Computed values

1. the gas-phase protolysis W(CH3)6 + HBr → W(CH3)5Br + CH4: transition-state theory with Eckart tunneling on r²SCAN-D4//ωB97X-D3(BJ) (remark: the same calculation in ωB97M-V missed its lab check on rates) decadic logarithm of the reaction rate constant in cm³ per molecule per second at 100 °C in the high-pressure limit -18.6, decadic logarithm of the reaction rate constant in cm³ per molecule per second at 200 °C in the high-pressure limit -17.6, decadic logarithm of the reaction rate constant in cm³ per molecule per second at 300 °C in the high-pressure limit -17.0, decadic logarithm of the reaction rate constant in cm³ per molecule per second at 400 °C in the high-pressure limit -16.5
2. cubic CdTe, tellurium divacancy (Vac$_{\mathrm{Te}}$–Vac$_{\mathrm{Te}}$), charge 0, atom: Cd with 1 Cd at 2.75 Å and 2 Te at 2.99 Å, part of the defect: r2SCAN ground-state partial charge on cadmium from Bader analysis 0.27 e, change in Cd Bader charge relative to the perfect crystal -0.33 e
3. cluster of 4 Sn atoms on a WS$_{2}$ monolayer, unreacted with the surface: PBEsol (remark: the same calculation in r2SCAN+rVV10 missed its lab check; the flat form isn't level) heaped or upright minus flat-lying energy difference 0.02 eV
4. formation of AsH₃ and AlBrCl₂(H₂O) from HBr and AlCl₂(AsH₂)(H₂O) in aqueous solution, undissociated species, c = 1 mol/L, pure H2O as implicit solvent only: ωB97M-V/SMD//B3LYP-D4 (remark: checked against only a few measurements) reaction free energy at 25 °C -106.5 kJ mol⁻¹, electronic reaction energy ΔE -105.1 kJ mol⁻¹
5. TS3 for H2O-mediated Si-O bond rupture in SiF$_{3}$-OSi(OH)$_{3}$, a cluster representing SiO$_{2}$, in aqueous solution, 2 further explicit waters, in pure water, associative path; at this point: H transfer: ωB97M-V/SMD//B3LYP-D4 Si-O Wiberg bond order (bond to the leaving group) 0.45, charge of the central Si in Knizia's intrinsic atomic orbital scheme 2.03 e, IAO charge on the leaving O -0.93 e
6. HfSiO4 in I41/amd, F on O's site next to a vacancy of O, charge 0, spin 1/2, about Cs symmetry, nucleus: Si with 2 O at 1.69 Å, with the most spin: DD-PBE0 on HSE06 geometries (remark: this charge is never the stable one; the isotropic part lacks core polarization) isotropic hyperfine interaction with the ²⁹Si nucleus -17.9 MHz, ²⁹Si dipolar hyperfine coupling T (A∥ = a$_{iso}$ + 2T) -58.8 MHz
7. clean (111) surface of bixbyite Y$_{2}$O$_{3}$, ligand transfer O* + Hacnac → O-H* + acnac* (acnac = 4-iminopent-2-en-2-olate), which hands acnac to a top Y atom (originally bonded to 5 O), 1.94 nm² cell: ωB97M-V//r²SCAN+rVV10 (remark: not checked against measurements) E$_{ads}$ of the reactant prior to reaction (more negative = stronger binding) -2.00 eV
8. zinc-blende GaP in F-43m, N–vacancy complex (N$_{\mathrm{P}}$–Vac$_{\mathrm{Ga}}$), charge -3, atom: N with 3 Ga at 1.91 Å, part of the defect: PBEsol ΔSCF on r²SCAN geometries (remark: such values missed their lab check; one k-point can split like atoms by about 0.3 eV) N 1s core-level binding energy shift relative to substitutional N on the P site in charge state 0 -2.01 eV
9. monoclinic HfO2 in P21/c, S on O's site next to a vacancy of O, charge -1, spin 1/2, on the O site with 3 Hf at a mean 2.08 Å and the O site with 3 Hf at a mean 2.08 Å, about C1 symmetry, nucleus: Hf with 5 O at 2.12 to 2.37 Å and 1 S at 2.37 Å, with the most spin: HSE06 (remark: hardly checked against measurements for such a metal; this charge is never the stable one; the orbital term is left out, and may be large; the isotropic part lacks core polarization) ¹⁷⁷Hf principal hyperfine coupling constant (smallest in magnitude) -3.13 MHz, intermediate-magnitude principal value of the ¹⁷⁷Hf hyperfine tensor 15.9 MHz, principal component of A(¹⁷⁷Hf) with the largest absolute value 23.4 MHz
10. shorted capacitor of tetragonal (P42/nmc) Hf0.5Zr0.5O2 (100) between RuAl(110) electrodes, 8 cation planes thick, ordered alloy, clamped to the polar phase's lattice, pseudocubic indices, fourfold axis in the plane along the polar phase's long axis, CsCl-type RuAl strained to fit the film, abrupt single-domain model, at the wider of its two interfaces: r²SCAN+rVV10 (remark: not checked against measurements) areal density of contacts between oxygen in the film and aluminum in the electrode 7.6 per nm², smallest interatomic separation between film-side O and electrode-side Al 1.80 Å, average O–Al contact length (O in the film, Al in the electrode) 1.84 Å, areal density of contacts between oxygen in the film and ruthenium in the electrode 8.8 per nm², smallest interatomic separation between film-side O and electrode-side Ru 2.11 Å, average O–Ru contact length (O in the film, Ru in the electrode) 2.25 Å
11. HfZrO$_{4}$ in Pc, C–Si complex (C$_{\mathrm{O}}$–Si$_{\mathrm{Hf}}$), polar orthorhombic phase, Hf and Zr in alternate (001) planes, charge -1, spin 1/2, on the O site with 2 Hf and 2 Zr at a mean 2.19 Å, about C1 symmetry, nucleus: O with 2 Hf at 2.07 to 2.12 Å and 1 Zr at 2.14 Å, 4.39 Å from the atom with the most spin: r²SCAN on HSE06 geometries (remark: this charge is never the stable one; in a test radical the isotropic part was over 25% off the all-electron value) isotropic part of the ¹⁷O hyperfine tensor -9.31 MHz, ¹⁷O dipolar hyperfine coupling T (A∥ = a$_{iso}$ + 2T) -2.50 MHz
12. β-Si$_{3}$N$_{4}$(10-10) (NH$_{2}$: 4.5 nm⁻², NH: 4.5 nm⁻²), gain peak (mostly the antisymmetric N-C stretch of CH3 bonded to N) in the infrared difference spectrum (after less before, reacting groups only, field normal to the surface, 20 cm-1 line width) of the step N-H* + Hf(NMe2)4 → N-Hf(NMe2)3* + HNMe2, 1.3 nm² cell: r²SCAN+rVV10 (remark: not checked against measurements; the product may have lower forms) infrared intensity per cell of a single line as high as the gain peak 18 km/mol
13. cubic ZnSe in F-43m, mode I cleavage on (111), cut between atomic planes 2.45 Å apart, with Zn outermost on one side and Se on the other: r2SCAN (remark: may depend on the slab's thickness) decohesion energy for complete rigid separation 2.640 J m⁻²
14. a-InZnO (In:Zn = 1:5), O atom (bonded to 1 In and 3 Zn; 3.00 Å from the defect) at interstitial H (charge -1; as H on metal; nearest metals Zn at 1.6 Å, Zn at 1.6 Å, Zn at 2.6 Å, Zn at 2.7 Å and Zn at 2.9 Å): HSE06 on r²SCAN geometries (remark: such values missed their lab check; a learned potential made the glass; the structure isn't a minimum in HSE06; usually not the lowest form at this charge; includes a lasting rearrangement of the glass; the sign means little, as η is near 1) electric quadrupole coupling constant C_Q of the O-17 nucleus 0.86 MHz
15. (000-1) face of 4H-SiC with a monolayer of H, one on each top C atom, etch step (*Si)3CH + O(g) → (*Si)3C• + OH(g) (O• taking H), 0.98 nm² cell: HSE06-D3(BJ)//r²SCAN+rVV10 (remark: this method missed its lab check on barriers; on the hexagonally stacked one of this polytype's two terraces; semilocal DFT tends to lower or remove radicals' barriers) energy of the TS referenced to the separated reactants -0.10 eV
16. amorphous InGaZnO_x (In/Ga/Zn molar ratio 2/3/1), 12 O atoms (those within 4 Å of the defect) at interstitial H (charge -1; as H on metal; nearest metals In at 1.8 Å, Zn at 1.9 Å, Ga at 2.3 Å, In at 2.6 Å and In at 3.5 Å): r2SCAN (remark: not checked against measurements; a learned potential made the glass; usually not the lowest form at this charge; includes a lasting rearrangement of the glass; without the cell's charged background, about 0.2 eV higher per unit of positive charge) average defect-induced change in the initial-state O 1s binding energy of the same atoms -0.03 eV